DFT results

Crystal, Functional, Remark, Result, experimental value
In0.25Ga0.75As/Al0.5Ga0.5As on GaAs(001), HSE06 + SOC, -, electron barrier from the first layer into the second 0.613 eV; hole barrier from the first layer into the second 0.394 eV; calculated first layer's gap 0.950 eV; calculated second layer's gap 1.96 eV, -
In0.1875Ga0.8125As0.75Sb0.25/AlAs on GaAs(001), HSE06 + SOC, -, electron barrier from the first layer into the second 0.199 eV; hole barrier from the first layer into the second 1.05 eV; calculated first layer's gap 0.726 eV; calculated second layer's gap 1.97 eV, -
"InAsP (P fraction 0.75)/In0.25Al0.6875Ga0.0625As heterojunction, pseudomorphic on InP(001)", HSE06 + SOC, -, electron barrier from the first layer into the second 0.601 eV; hole barrier from the first layer into the second 0.00465 eV; calculated first layer's gap 1.09 eV; calculated second layer's gap 1.70 eV, -
"CdSe/ZnTe heterojunction, pseudomorphic on ZnTe(001)", HSE06 + SOC, -, electron barrier from the first layer into the second 1.38 eV; hole barrier from the first layer into the second -0.768 eV; calculated first layer's gap 1.38 eV; calculated second layer's gap 1.99 eV, "the interface of ZnTe with CdSe: conduction band offset 1.35 eV (ZnTe's edge is the higher, film); the interface of ZnTe with CdSe (zincblende): valence band offset 0.64 eV (in size, film, type II alignment, x-ray photoelectron spectroscopy)"
"In0.25Ga0.75As0.75Sb0.25/Al0.375Ga0.625As0.5Sb0.5 heterojunction, pseudomorphic on InP(001)", HSE06 + SOC, -, electron barrier from the first layer into the second 0.590 eV; hole barrier from the first layer into the second 0.0788 eV; calculated first layer's gap 0.534 eV; calculated second layer's gap 1.20 eV, -
"InGaAs (In fraction 0.4375)/Al0.4375Ga0.5625As0.9375Sb0.0625 heterojunction, pseudomorphic on GaAs(001)", HSE06 + SOC, -, electron barrier from the first layer into the second 0.706 eV; hole barrier from the first layer into the second 0.275 eV; calculated first layer's gap 0.784 eV; calculated second layer's gap 1.77 eV, -
"Sr0.5Pb0.5TiO3/SrTiO3 heterojunction, pseudomorphic on SrTiO3(001)", a dielectric-dependent hybrid + SOC, this method failed a lab check: barrier for electrons, electron barrier from the first layer into the second 0.0679 eV, -
"PbTiO3/NaTa0.5Sb0.5O3 heterojunction, pseudomorphic on AgNbO3(001)", a dielectric-dependent hybrid + SOC, this method failed a lab check: barrier for electrons, electron barrier from the first layer into the second 1.03 eV, -